DFT results

When monoclinic Mg3Zn5O8 (Pm, no. 6) is calculated with r²SCAN, the mean electron mass is 0.28 m_e.
We ran GGA-PBEsol on tetragonal MgZnSe2 (P-4m2, no. 115) (-0.5% biaxial strain in the (100) plane) and found that its mean electron mass is 0.13 m_e.
We ran r²SCAN on tetragonal BaAl2HfO6 (P4/mmm, no. 123) (at 2.5 GPa) and found that its mean electron mass is 0.57 m_e.
When rhombohedral Ba2HgB2O6 (R-3m, no. 166) is calculated with GGA-PBEsol, the mean electron mass is 0.38 m_e.